DFT results

Within PBEsol, EuNiGe3 (I4mm) (on the lattice of EuPtGe3) (remark: doubtful: the average over energy may be far from the value at the Fermi level itself, and can even change the other way) is found to have a DOS near EF (about ±0.2 eV) of 0.822 states/eV per atom and a spin polarization near the Fermi level of 55.02 %.
Within HSE06, Sr2TiBiS6 (strontium titanium bismuth sulfide) (R-3, #148) is found to have a DOS near EF (about ±0.2 eV) of 0.405 states/eV per atom.